Calculated properties

* In1 Pd1 Pt1 Y1 (F-43m), (110) surface plane, 7.1 Å thick layer: TM work function Φ 3.78 eV
* tellurium (Te) (Pm-3m), (001) surface plane, 9.7 Å thick layer: r2SCAN+SOC (remark: doubtful) work function Φ 4.44 eV [experiment: Te (A8, P3121): work function = 4.76 eV (photoelectric)]
* Al1 Ge1 Sc1, (100)-oriented film, ~8 Å thick, indexed on the ordered crystal's axes, outermost Al replaced by In: r2SCAN meta-GGA work function Φ 3.20 eV
* LaAg2Zn, (11-20) film, about 11 Å thick (on the ordered crystal's own axes): r2SCAN meta-GGA work function Φ 3.59 eV
* MgScAu2 (Fm-3m), (110) surface, 14.0 Å film: DFT (PBEsol) work function Φ 3.87 eV
* Ga1 Hf1 Sc2, (110)-oriented film, ~9 Å thick, indexed on the ordered crystal's axes, outermost Ga replaced by Al: vdW-DF3-opt2 work function Φ 3.99 eV
* Au2 Bi2 In1 Sb1, (11-20)-oriented film, ~9 Å thick, indexed on the ordered crystal's axes, outermost In replaced by Al: r2SCAN meta-GGA work function Φ 4.15 eV
* Co3 Fe2 (R-3m), (10-11) surface plane, 8.5 Å thick layer: r2SCAN meta-GGA (remark: not the ground state) work function Φ 4.47 eV
* Ag1 In4 La5 (P4/mmm), (110) surface plane, 5.2 Å thick layer: DFT (PBEsol) work function Φ 2.82 eV
* Bi1 Ga2 Sn2 (P4/mbm), (100) surface plane, 12.8 Å thick layer: r2SCAN meta-GGA work function Φ 4.06 eV
* In8 Sn1 (I4/mmm), (001) surface plane, 5.0 Å thick layer: rMS-RPBEl work function Φ 4.06 eV
* C1 N1 Nb2 (Imm2), (100) surface plane, 4.5 Å thick layer: r2SCAN meta-GGA work function Φ 3.94 eV
* SnTe3 (P4/nmm), (100) surface, 8.8 Å film: r2SCAN+SOC (remark: doubtful: the cells may differ in a second way, such as a distortion that only some of them made, so their differences needn't come from the stated change) work function Φ 4.52 eV
* NaCu4S4 (P-3m1), (11-20) surface, 5.6 Å film: DFT (PBEsol) work function Φ 4.67 eV
* PtNi2, (010) film, about 11 Å thick, with Fe for the outermost Ni: HSE06 hybrid DFT work function Φ 4.82 eV
* TiW2Mn (F-43m), (110) surface, 10.8 Å film: BLYP work function Φ 3.91 eV